Simulation summary

Within DFT (PBEsol), the band of the C-C stretch of CH3 bonded to C (mixed with the N-C stretch of CH3 bonded to N; the higher in wavenumber of 2 such; one mode per cell) at the reacting site before the step (O)2Hf(NEtMe)2* + H2O → (O)2Hf(NEtMe)(OH)* + HNEtMe (earlier: Hf(NEtMe)4 binds at O-H and loses NEtMe as HNEtMe, then the grafted group loses NEtMe as HNEtMe to another O-H) on amorphous SiO2 with 4.1 OH per nm² (1.5 nm² cell) (remark: not checked against measurements; one small patch, and a learned potential made the glass; rough, from few k-points) is found to have an infrared band strength per cell, summed over the two in-plane axes of 77 km/mol.